Relaxed structures from a DFT study of these cases:
- a (110) superlattice of perovskite SrTiO3 and CaTiO3; 3 and 1 cation planes in turn, stress-free
- perovskite CaTiO3; stress-free

They can include metastable forms, forms that only their symmetry keeps from distorting, and reference structures, such as a clean host or a free molecule. Many lattices were held, and may come from another functional. Learned potentials proposed many of the starting structures, and made any amorphous part.

A crystal, started in the perovskite structure (4 Ca, 48 O, 12 Sr and 16 Ti atoms), loosely relaxed in PBEsol with the lattice free:
80
Lattice="0.003 0.0007 7.7376 7.7446 7.7503 0.0037 -7.7514 7.7571 -0.0023" pbc="T T T"
O -1.689 1.897 0.018
O 1.749 1.984 0.015
O -5.565 5.775 0.017
O 2.244 5.838 0.018
O -2.126 5.862 0.014
O 5.499 5.971 0.025
O -1.631 9.717 0.017
O 1.623 9.849 0.023
O 3.881 9.482 1.649
O 0.005 13.36 1.648
O 0.021 5.713 1.73
O -3.854 9.592 1.729
Ti 1.881 1.939 1.936
O -2.041 3.867 1.93
Ti -1.995 5.817 1.935
Ti 1.9 5.836 1.915
Ti 5.74 5.835 1.903
O -5.917 7.745 1.929
O 1.795 7.786 1.868
Ti 5.739 9.646 1.904
Ti -1.976 9.715 1.913
Ti 1.865 9.713 1.902
O -2.081 11.664 1.867
Ti 1.863 13.524 1.903
O 2.074 3.906 1.983
O 6.013 7.745 2.037
O -1.801 7.785 1.982
O 2.137 11.624 2.035
O 0.02 2.062 2.166
O -3.856 5.94 2.165
O 3.89 6.026 2.255
O 0.015 9.905 2.253
Ca 3.816 7.819 3.824
Ca -0.06 11.698 3.823
Sr -0.003 0.038 3.868
Sr -3.879 3.916 3.867
Sr -0.016 3.928 3.864
Sr 3.855 3.937 3.866
O -1.712 5.804 3.882
O 1.724 5.903 3.886
Sr -3.892 7.806 3.863
Sr -0.02 7.815 3.864
O 2.247 9.574 3.894
O -5.588 9.682 3.881
O 5.514 9.665 3.891
O -2.152 9.781 3.885
O -1.628 13.453 3.893
O 1.638 13.544 3.89
O 3.896 6.052 5.517
O 0.02 9.93 5.516
O 0.021 2.072 5.598
O -3.854 5.951 5.597
Ti 1.887 1.941 5.79
O -2.042 3.871 5.84
O 2.082 3.912 5.787
Ti -1.989 5.82 5.789
Ti 1.896 5.841 5.789
Ti 5.758 5.832 5.764
O -5.917 7.75 5.839
O 6.027 7.748 5.761
O -1.794 7.791 5.786
Ti 5.733 9.648 5.798
Ti -1.98 9.72 5.788
Ti 1.882 9.711 5.762
O 2.151 11.626 5.76
Ti 1.858 13.526 5.797
O 1.793 7.79 5.928
O -2.082 11.668 5.927
O 0.022 5.717 6.031
O -3.854 9.596 6.03
O 3.887 9.493 6.128
O 0.012 13.372 6.127
Sr -0.057 3.836 7.732
Sr 3.83 3.838 7.738
Sr -3.932 7.715 7.731
Sr -0.045 7.716 7.737
Ca 3.76 7.692 7.7
Ca -0.116 11.571 7.699
Sr 3.839 11.576 7.737
Sr -0.037 15.455 7.736

A crystal, started in the perovskite structure (CaSr3Ti4O12), loosely relaxed in PBEsol with the lattice free:
{"group": "Pc", "cell": {"a": 10.955, "b": 5.486, "c": 7.763, "beta": 90.06}, "sites": [["Ca", "2a", 0.2621, 0.0012, 0.5167], ["O", "2a", 0.1106, 0.278, 0.7666], ["O", "2a", 0.1354, 0.2238, 0.2161], ["O", "2a", 0.2481, 0.4389, 0.4954], ["O", "2a", 0.3565, 0.222, 0.7749], ["O", "2a", 0.381, 0.2722, 0.2194], ["O", "2a", 0.4902, 0.0404, 0.4984], ["O", "2a", 0.6114, 0.265, 0.7632], ["O", "2a", 0.6294, 0.2328, 0.2321], ["O", "2a", 0.7462, 0.4707, 0.4971], ["O", "2a", 0.863, 0.2322, 0.7606], ["O", "2a", 0.8813, 0.2662, 0.2312], ["O", "2a", 0.9992, 0.0372, 0.4944], ["Sr", "2a", 0.0032, 0.4997, 0.0061], ["Sr", "2a", 0.5037, 0.4995, 0.0002], ["Sr", "2a", 0.7542, 0.0005, 0.5023], ["Ti", "2a", 0.0084, 0.0018, 0.7551], ["Ti", "2a", 0.2535, 0.4986, 0.2584], ["Ti", "2a", 0.502, 0.001, 0.2545], ["Ti", "2a", 0.7552, 0.4999, 0.2525]]}

A crystal, started in the perovskite structure (CaSr3Ti4O12), relaxed in PBEsol with the lattice free:
{"group": "Pnc2", "cell": {"a": 10.922, "b": 10.92, "c": 7.811}, "sites": [["Ca", "2b", 0.5, 0, 0.4985], ["Ca", "2b", 0.5, 0, 0.9591], ["O", "4c", 0.0003, 0.2346, 0.5084], ["O", "4c", 0.1151, 0.6149, 0.2765], ["O", "4c", 0.1162, 0.1147, 0.2398], ["O", "4c", 0.1369, 0.6348, 0.7419], ["O", "4c", 0.138, 0.1357, 0.7752], ["O", "4c", 0.2313, 0.0004, 0.5089], ["O", "4c", 0.2783, 0.0002, 0.0101], ["O", "4c", 0.363, 0.639, 0.2378], ["O", "4c", 0.3635, 0.1388, 0.2861], ["O", "4c", 0.3874, 0.6131, 0.7956], ["O", "4c", 0.392, 0.1098, 0.7281], ["O", "4c", 0.5, 0.7179, 0.5107], ["Sr", "2a", 0, 0, 0.0032], ["Sr", "2a", 0, 0, 0.4943], ["Sr", "4c", 0.2501, 0.7493, 0.4909], ["Sr", "4c", 0.2502, 0.2488, 0.013], ["Ti", "4c", 0.0003, 0.2495, 0.7486], ["Ti", "4c", 0.2507, 0.5007, 0.243], ["Ti", "4c", 0.2556, 0.0002, 0.248], ["Ti", "4c", 0.4993, 0.7454, 0.7432]]}

A crystal, started in the perovskite structure (CaSr3Ti4O12), relaxed in r2SCAN+rVV10 with the lattice free:
{"group": "Pnc2", "cell": {"a": 10.946, "b": 10.946, "c": 7.805}, "sites": [["Ca", "2b", 0.5, 0, 0.4992], ["Ca", "2b", 0.5, 0, 0.9651], ["O", "4c", 0.0002, 0.2359, 0.5078], ["O", "4c", 0.1162, 0.6159, 0.2742], ["O", "4c", 0.1171, 0.1159, 0.2408], ["O", "4c", 0.1359, 0.6337, 0.7422], ["O", "4c", 0.1366, 0.1344, 0.7731], ["O", "4c", 0.2328, 0.0001, 0.5083], ["O", "4c", 0.2768, 0.0002, 0.0095], ["O", "4c", 0.3643, 0.6378, 0.2376], ["O", "4c", 0.3646, 0.1377, 0.2843], ["O", "4c", 0.3871, 0.6135, 0.792], ["O", "4c", 0.3907, 0.1108, 0.7295], ["O", "4c", 0.5, 0.2196, 0.01], ["Sr", "2a", 0, 0, 0.0035], ["Sr", "2a", 0, 0, 0.4973], ["Sr", "4c", 0.25, 0.2489, 0.0117], ["Sr", "4c", 0.2501, 0.7493, 0.4928], ["Ti", "4c", 0.0002, 0.2498, 0.75], ["Ti", "4c", 0.2511, 0.5007, 0.244], ["Ti", "4c", 0.2552, 0.0004, 0.249], ["Ti", "4c", 0.4995, 0.7459, 0.744]]}

A crystal, started in the perovskite structure (CaSr3Ti4O12), relaxed in LDA with the lattice free:
{"group": "Pnc2", "cell": {"a": 10.827, "b": 10.825, "c": 7.716}, "sites": [["Ca", "2b", 0.5, 0, 0.5001], ["Ca", "2b", 0.5, 0, 0.9624], ["O", "4c", 0.0002, 0.2345, 0.5068], ["O", "4c", 0.1142, 0.6138, 0.2753], ["O", "4c", 0.1151, 0.1137, 0.2387], ["O", "4c", 0.138, 0.6357, 0.7405], ["O", "4c", 0.139, 0.1367, 0.7744], ["O", "4c", 0.2314, 0.0005, 0.5073], ["O", "4c", 0.2787, 0.0002, 0.0081], ["O", "4c", 0.3619, 0.6403, 0.2365], ["O", "4c", 0.3619, 0.1405, 0.2845], ["O", "4c", 0.3889, 0.6118, 0.7948], ["O", "4c", 0.3935, 0.1083, 0.7266], ["O", "4c", 0.4999, 0.2178, 0.0087], ["Sr", "2a", 0, 0, 0.0042], ["Sr", "2a", 0, 0, 0.4981], ["Sr", "4c", 0.2501, 0.7494, 0.4912], ["Sr", "4c", 0.2502, 0.2489, 0.0151], ["Ti", "4c", 0.0003, 0.25, 0.2517], ["Ti", "4c", 0.2512, 0.5007, 0.2455], ["Ti", "4c", 0.2553, 0.0003, 0.2501], ["Ti", "4c", 0.4994, 0.7459, 0.7449]]}
